Calculated properties

Compound & Space group & Method & Remark & ΔE$_f$ [eV atom⁻¹] \\
\hline
HfTi$_2$W$_2$N$_5$ & R3m, no. 160 & SevenNet-l3i5 (machine-learned potential) & doubtful: it relaxed to a cell whose proportions differ from the given one's by over 8% & -1.0 \\
Ta$_8$Ru$_3$Mg & P4/mmm, no. 123 & LDA & doubtful: it includes the strain energy of another functional's geometry & -0.1 \\